Simulation summary

1. 4H-SiC, P interstitial defect, 4H host, orientation-averaged, defect in the +1 charge state, scattering by free electrons and holes omitted: HSE06 (partly with r2SCAN force constants) + T-matrix and Boltzmann transport (remark: the same calculation in r2SCAN missed its lab check on dopants that give free carriers; the defect's scattering is probably a little low; from a small supercell, whose images affect the defect strongly) κ_lat(300 K) at a defect concentration of 1×10¹⁷ cm⁻³ 469 W/mK, lattice component of the thermal conductivity at 300 K with 1 × 10¹⁸ defects per cm³ 446 W/mK, κL at 300 K with 1 × 10¹⁹ defects/cm³ 333 W/mK, 300 K lattice thermal conductivity at a defect density of 1E20 cm-3 162 W/mK
2. monoclinic HfO2 (P21/c), Mo on Hf's site, charge +2, no free-carrier scattering, 1e20 defects/cm³, averaged over directions: r2SCAN + T-matrix and Boltzmann transport (remark: this method missed its lab check on dopants that give free carriers; the defect's scattering is probably a little low; the host's anharmonic force constants fit less well than usual) lattice thermal conductivity at 300 K with defect scattering from force-constant changes only 11.7 W/mK
3. diamond cubic Si, Te on a lattice site, q = +2, defect density 1×10²⁰ cm⁻³, without phonon-carrier scattering: r2SCAN + T-matrix and Boltzmann transport (remark: this method missed its lab check on dopants that give free carriers) LTC at 300 K with a 20 nm boundary MFP 13.5 W/mK, LTC at 300 K with a 100 nm boundary MFP 25.1 W/mK, LTC at 300 K with a 1000 nm boundary MFP 37.1 W/mK
4. ZnInGaO4 (R3m), N on O's site, ordered model, (3 Ga + 1 Zn)-coordinated O site, neutral, 1 unpaired electron, 1e20 defects/cm³, averaged over directions: PBEsol (partly with r2SCAN force constants) + T-matrix and Boltzmann transport (remark: the same calculation in r2SCAN missed its lab check; leaves out scattering by the defect's spin or reorientation; the real, disordered material conducts heat much less well) lattice thermal conductivity at 300 K with defect scattering from the mass difference only 23.2 W/mK, lattice thermal conductivity at 300 K with defect scattering from force-constant changes only 22.4 W/mK